Simulation summary

Crystal	Symmetry	System	Functional	Remark	Result
RuHf$_3$	Pm-3n	-	HSE	-	density of states within about 0.2 eV of the Fermi level 0.870 states/eV per atom
Sn$_4$C$_3$O	Cmmm	-	HSE	-	density of states within about 0.2 eV of the Fermi level 0.168 states/eV per atom
CrVCaB$_6$	Imm2	-1.6% biaxial strain in the (001) plane	HSE	-	density of states within about 0.2 eV of the Fermi level 0.282 states/eV per atom; energy relative to the unstrained cell 7.015 meV/atom; mean in-plane stress, positive in tension -7.809 GPa
RhFeTi$_4$	P4/mmm	-	r²SCAN	-	density of states within about 0.2 eV of the Fermi level 0.750 states/eV per atom
SnAlCo$_4$Zr$_4$	C2/m	-	vdW-DF-cx	-	density of states within about 0.2 eV of the Fermi level 1.047 states/eV per atom
Zr$_4$PSe$_5$	C2/m	-	DFT-LDA	-	density of states within about 0.2 eV of the Fermi level 0.348 states/eV per atom
GeCSi$_6$	Cmm2	-	AM05	-	density of states within about 0.2 eV of the Fermi level 0.050 states/eV per atom
Al3N2As	I-4m2	-0.75% biaxial strain in the (001) plane	GGA-PBEsol	-	density of states within about 0.2 eV of the Fermi level 0.145 states/eV per atom; energy relative to the unstrained cell 0.161 meV/atom; mean in-plane stress, positive in tension -0.235 GPa
Ni$_3$Ru$_3$Mo$_4$	P3m1	-	GGA-PBEsol	-	density of states within about 0.2 eV of the Fermi level 1.234 states/eV per atom
Mn2Co4AlGe	P4/mmm	+3% uniaxial strain along [001], other dimensions held	MVS	-	density of states within about 0.2 eV of the Fermi level 0.723 states/eV per atom; spin polarisation near the Fermi level -34.03 %; largest spin moment on one atom 3.293 μB
In4GeS3	I4/mmm	at 0.5 GPa	GGA-PBEsol	-	density of states within about 0.2 eV of the Fermi level 0.260 states/eV per atom
Sc$_4$La$_2$As$_2$S	Cm	-2.4% biaxial strain in the (001) plane	r²SCAN	doubtful: the average over energy may be far from the value at the Fermi level itself, and can even change the other way	density of states within about 0.2 eV of the Fermi level 0.833 states/eV per atom
BaHg2P2	P-3m1	-	GGA-PBEsol	-	density of states within about 0.2 eV of the Fermi level 0.068 states/eV per atom; shear modulus (Hill average) 22.60 GPa; Young's modulus (Hill average) 60.07 GPa; elastic constant C11 117.1 GPa; elastic constant C12 36.67 GPa; elastic constant C13 33.49 GPa
InAgSe$_2$	R-3m	+2.4% shear strain between [0001] and [11-20]	GGA-PBEsol	-	density of states within about 0.2 eV of the Fermi level 0.346 states/eV per atom; mean Fermi velocity 4.599 10⁵ m/s; energy relative to the unstrained cell 0.462 meV/atom; shear stress 0.388 GPa
MgSr$_5$Ba$_3$	Imm2	+1.5% biaxial strain in the (010) plane, other dimensions held	GGA-PBEsol	-	density of states within about 0.2 eV of the Fermi level 1.105 states/eV per atom; energy relative to the unstrained cell 1.741 meV/atom; mean in-plane stress, positive in tension 0.388 GPa
AuAg$_2$Sb$_4$	C2/m	-1% biaxial strain in the (001) plane	GGA-PBEsol	-	density of states within about 0.2 eV of the Fermi level 0.502 states/eV per atom; energy relative to the unstrained cell 0.991 meV/atom; mean in-plane stress, positive in tension -0.482 GPa
IrRu$_7$W$_2$	P3m1	-	v2-sregTM	-	density of states within about 0.2 eV of the Fermi level 0.835 states/eV per atom
RhV$_4$Nb	F-43m	-	AM05	-	density of states within about 0.2 eV of the Fermi level 1.288 states/eV per atom
YNi2Ga	P63/mmc	-	BEEF-vdW	-	density of states within about 0.2 eV of the Fermi level 0.598 states/eV per atom
PdNb$_8$	Fmmm	-	DFT-LDA	-	density of states within about 0.2 eV of the Fermi level 0.962 states/eV per atom
TaNb3B4	Pm-3m	-	r²SCAN	-	density of states within about 0.2 eV of the Fermi level 0.208 states/eV per atom
Fe$_4$MnTi	F-43m	-	AM05	-	density of states within about 0.2 eV of the Fermi level 0.859 states/eV per atom; spin polarisation near the Fermi level 17.75 %; largest spin moment on one atom 3.176 μB
PbCd$_2$	Fm-3m	on the lattice of Mg2Pb	GGA-PBEsol	-	density of states within about 0.2 eV of the Fermi level 0.292 states/eV per atom; mean Fermi velocity 10.15 10⁵ m/s
TiZrNi$_2$	C2/m	at 7.5 GPa	HSE	-	density of states within about 0.2 eV of the Fermi level 0.327 states/eV per atom